Calculated properties

We ran DFT-PBEsol on the band of the antisymmetric C-H stretch of CH2 bonded to C and three Mo (one mode per cell) at the reacting site after the step ZnEt2 → ZnEt* + Et* on pristine Mo(110) slab (1.1 nm² surface cell) (remark: such values missed their lab check in r2SCAN+rVV10; the product may have lower forms) and found that its harmonic normal-mode frequency is 2549 cm^-1.
We ran rev-vdW-DF2 on the band of the Si-O stretch of OH bonded to Hf and Si (mixed with the torsion of OH bonded to Si; 2 modes per cell) at the reacting site before the step Hf-O-H* + AlMe3 → Hf-O-AlMe2* + CH4 (earlier: HfCl4 binds at O-H and loses Cl as HCl, then H2O replaces the grafted group's Cl with OH, releasing HCl (three times)) on SiO2(101) (α-cristobalite, 4.9 single silanols/nm²) (1.6 nm² surface cell) (remark: such values missed their lab check in r2SCAN+rVV10) and found that its intensity-weighted band center in the harmonic approximation is 821 cm^-1.
When the band of the rock of CH3 bonded to C (mixed with the C-C stretch of CH3 bonded to C; one mode per cell) at the reacting site after the step Ru(EtCp)2 → C14H17Ru* + H* (Ru(EtCp)2 dissociates at a C-H bond of an ethyl's CH3) on O/Ir(111) at θ = 1/4 ML, fcc hollow sites, (2×2) (1.0 nm² surface cell) is calculated with rev-vdW-DF2 (remark: such values missed their lab check in r2SCAN+rVV10; the product may have lower forms), the harmonic normal-mode frequency is 1052 cm^-1.
We ran r2SCAN+rVV10 on a gain peak (mostly the C-H stretch of CH3 bonded to N; the 4th highest in wavenumber of 4 such) in the infrared difference spectrum (after less before, reacting groups only, field normal to the surface, 20 cm-1 line width) of the step Ta(NMe2)5 → Ta(NMe2)4* + NMe2* on pristine Ru(0001) slab (1.0 nm² surface cell) (remark: such values missed their lab check in r2SCAN+rVV10; the product may have lower forms) and found that its harmonic normal-mode frequency is 2953 cm^-1.
We ran r2SCAN+rVV10 on a gain peak (mostly the O-H stretch of weakly hydrogen-bonded OH bonded to two Al; the lower in wavenumber of 2 such) in the infrared difference spectrum (after less before, reacting groups only, field normal to the surface, 20 cm-1 line width) of the step Ru(chd)(CO)3 → Ru(chd)(CO)2* + CO (chd = 1,3-cyclohexadiene) on hydroxylated α-Al2O3(0001) slab bearing 15.3 bridging OH per square nanometer of surface (1.4 nm² surface cell) (remark: such values missed their lab check in r2SCAN+rVV10; the product may have lower forms) and found that its harmonic normal-mode frequency is 3760 cm^-1.
When a loss peak (mostly the Si-H stretch of SiH bonded to three Si) in the infrared difference spectrum (after less before, reacting groups only, field normal to the surface, 20 cm-1 line width) of the step Ga(CH3)3(g) → Ga(CH3)2* + CH3* (at two bonded surface atoms (bare Si and bare Si)) on otherwise hydrogen-covered silicon (110) face (1.3 nm² surface cell) is calculated with r2SCAN+rVV10 (remark: the product may have lower forms), the harmonic normal-mode frequency is 2158 cm^-1.
We ran r2SCAN+rVV10 on the band of the Si-H stretch of SiH3 bonded to O (the highest in wavenumber of 3 such; one mode per cell) at the reacting site after the step O-H* + SiH3(NiPr2) → O-SiH3* + HNiPr2 on a-InGaZnO4 surface at a coverage of 6.9 OH/nm² (1.2 nm² surface cell) (remark: such values missed their lab check in r2SCAN+rVV10; one small patch, and a learned potential made the glass; the product may have lower forms) and found that its harmonic normal-mode frequency is 2231 cm^-1, its Morse estimate of the anharmonic vibrational wave number is 2153 cm^-1 and its harmonic wavenumber with deuterium substituted for hydrogen is 1606 cm^-1.
When N incorporated on the O sublattice next to Ti incorporated on the Hf sublattice in HfO2 (Pca21) (charge +3, at a 3-fold site of O, C1 symmetry, local vibrational mode: the only one) is calculated with HSE06 at r2SCAN's lattice (remark: its lab check passed, but had no case like this; the structure may be metastable in r2SCAN), the mode frequency (harmonic) is 1000 cm^-1.